{"compound": "Ga₅AlN₆", "space_group": "Pmm2", "system": "neutral Ga vacancy (V_Ga) (site 2 of 3), 48-atom cell", "method": "DFT-PBEsol", "total magnetization of the cell [Bohr magnetons]": 3, "maximum local spin moment [Bohr magnetons]": 0.498}